Calculated properties

With r2SCAN+rVV10, we obtain for Mg2B2O5 in P-1, triclinic (remark: without LO-TO splitting) an ω_max(Γ) of 1500 cm⁻¹.
Calculations on Ba3PtTe2 in Immm, orthorhombic with r2SCAN+rVV10 (remark: without LO-TO splitting) yield an ω_max(Γ) of 121 cm⁻¹.
Calculations on Li2ZrN2 in P-3m1, trigonal with r2SCAN meta-GGA (remark: without LO-TO splitting) yield an ω_max(Γ) of 639 cm⁻¹.
With r2SCAN meta-GGA, we obtain for KHfF5 in Cmce (remark: without LO-TO splitting) an ω_max(Γ) of 635 cm⁻¹.
With r2SCAN+rVV10, we obtain for Al2TeS4 in I4/m, tetragonal (remark: without LO-TO splitting) an ω_max(Γ) of 510 cm⁻¹.
With r2SCAN+rVV10, we obtain for Na3YCl6 in R-3, rhombohedral (remark: without LO-TO splitting) an ω_max(Γ) of 276 cm⁻¹.
Calculations on BaNb2O6 in R3m, rhombohedral with r2SCAN meta-GGA (remark: without LO-TO splitting) yield an ω_max(Γ) of 901 cm⁻¹.
Calculations on CsBiF6 in R-3, rhombohedral with r2SCAN meta-GGA (remark: without LO-TO splitting) yield an ω_max(Γ) of 548 cm⁻¹.
With r2SCAN meta-GGA, we obtain for LiSr3TaO6 in R-3c, rhombohedral (remark: without LO-TO splitting) an ω_max(Γ) of 748 cm⁻¹.
Calculations on TlAsTe2 in R-3m, rhombohedral with r2SCAN meta-GGA (remark: without LO-TO splitting) yield an ω_max(Γ) of 158 cm⁻¹.
With r2SCAN meta-GGA, we obtain for Na2TlAgF6 in R3, rhombohedral (remark: without LO-TO splitting) an ω_max(Γ) of 425 cm⁻¹.
Calculations on BaPb2Cl3F3 in P-62m, hexagonal with HSE06 hybrid DFT (remark: without LO-TO splitting) yield an ω_max(Γ) of 261 cm⁻¹.
Calculations on LiSCN in C2/m, monoclinic with r2SCAN+rVV10 (remark: without LO-TO splitting) yield an ω_max(Γ) of 2122 cm⁻¹.
With r2SCAN+rVV10, we obtain for Tl2TeBr6 in P4/mnc, tetragonal (remark: without LO-TO splitting) an ω_max(Γ) of 189 cm⁻¹.
Calculations on NaAsF6 in R-3 with r2SCAN+rVV10 (remark: without LO-TO splitting) yield an ω_max(Γ) of 689 cm⁻¹.
With r2SCAN meta-GGA, we obtain for MgB2S4 in I-4, tetragonal (remark: without LO-TO splitting) an ω_max(Γ) of 693 cm⁻¹.